DFT results

## parallel-stacked bilayer WSe2 along the AbA BcB → AbA CaC sliding path, under a vertical pressure of 1 GPa, sites lettered from the bottom, anions in capitals
optB86b-vdW results
remark: not checked against measurements
lattice constant (fixed at the monolayer value): 3.297 Å
change in the electrostatic potential jump, upper minus lower vacuum: 129.2 mV
switchable vertical polarization in 2D (half the absolute difference in areal dipole density between the two states): 0.572 pC/m
monolayer (1L) 2D stiffness C11: 125.7 N/m
monolayer (1L) 2D stiffness C12: 22.8 N/m

## van der Waals stack of 5 WS2 monolayers arranged as AbA CaC AbA CaC AbA, sites lettered from the bottom, anions in capitals
rev-vdW-DF2 results
remark: not checked against measurements
lattice constant (fixed at the monolayer value): 3.170 Å
interlayer binding energy per interface: 22.54 meV Å⁻²
ΔV (top vacuum − bottom vacuum): 0.0 mV
2D electric polarization along the upward surface normal: 0.000 pC/m

## 4-layer MoS2 vdW stack with AbA/BcB/CaC/AcA interlayer registry, sites lettered from the bottom, anions in capitals
r2SCAN+rVV10 results
lattice constant (fixed at the monolayer value): 3.171 Å

## 5-layer stack of BN in Ab Ba Ab Ba Ab stacking, sites lettered from the bottom, anions in capitals
optB86b-vdW results
remark: not checked against measurements
lattice constant (fixed at the monolayer value): 2.510 Å
interlayer binding energy per interface: 25.38 meV Å⁻²
ΔV (top vacuum − bottom vacuum): 0.0 mV
2D electric polarization along the upward surface normal: 0.000 pC/m